First-principles data

| crystal | space group | case | theory | remark | theoretical minimum vertical band gap [eV] |
|---|---|---|---|---|---|
| ordered Cu₂GeTe₀.₅S₀.₅Se₂ | No. 8 | -3% biaxial strain in the (010) plane, other dimensions held | vdW-DF-cx | doubtful: the gap is so narrow that the bands may be crossed or inverted | 0.100 |